{"formula": "wurtzite ZnO(10-10) face after fluorination to 11.9 F atoms per nm²", "case": "surface Zn atom (bonded to 2 F and O, and to Cl of the adsorbate; 1.2 Å below the adsorbate-free surface's top heavy atom) beside reacted TaCl5 (split into Cl4Ta (on F, O and Zn) and Cl (on Zn)), θ = 0.75 nm⁻²", "xc": "PBEsol ΔSCF on r2SCAN+rVV10 geometries", "remark": "its lab check passed, but had no case like this; the surface is metastable, as it has a lower form; its calibration, in a metal, may not carry over; other products may be lower", "binding energy Eb of the zinc 2p3/2 level with respect to the vacuum level of the surface without adsorbates (calibrated to one measured line) [eV]": 1028.13}